Simulation summary

compound & symmetry & system & method & remark & result \\
\hline
ScSi2NbO8 & I-4m2 & on the lattice of LuSi2NbO8 & DFT-PBE & - & calculated smallest valence-to-conduction band gap at the same k-point 2.917 eV \\
ordered W$_{0.375}$Mo$_{0.625}$N & P-3m1, no. 164 & - & PET-OMat-S (machine-learned potential) & - & lowest optical phonon frequency at Γ (imaginary shown as negative) 56.89 cm-1 \\
TaSrP$_2$Cl & Ima2, no. 46 & - & DFT-PBEsol & - & mean atomic volume 22.8 Å3/atom \\
ordered ZnS$_{0.75}$Se$_{0.25}$ & P3m1, no. 156 & - & DFT-PBE & - & length of lattice vector a 3.901 Å; cell length c 12.78 Å; calculated density 4.307 g/cm^3; nearest-neighbor distance averaged over all atoms 2.371 Å \\
NiPdTi$_2$Si$_2$ & P2$_1$/m, no. 11 & - & DFT-PBE & doubtful: the average over energy may be far from the value at the Fermi level itself, and can even change the other way & mean density of states in a window of roughly ±0.4 eV centred on E$_F$ 0.535 states/eV per atom \\
zinc(II) chloride (ZnCl$_2$) & - & free-standing 2D crystal, in-plane ε$_{xx}$ = ε$_{yy}$ = +2% & PET-MAD-S 1.6 (machine-learned potential) & without LO-TO splitting & highest optical phonon frequency at Γ 256 cm-1 \\
ScBAl$_2$N$_4$ & Pm, no. 6 & - & DFT-PBEsol & - & calculated density 3.461 g/cm^3; nearest-neighbor distance averaged over all atoms 1.761 Å; length of lattice vector a 4.687 Å; lattice constant b 3.059 Å; cell length c 5.548 Å; conventional unit cell angle β 90.12 deg \\
Ba2SnTiO6 & P4/mmm & +1.6% biaxial strain in the (001) plane, other dimensions held & DFT-r2SCAN & - & strain energy 8.274 meV atom⁻¹; average of the two in-plane principal stresses (tension taken as positive) 5.911 GPa \\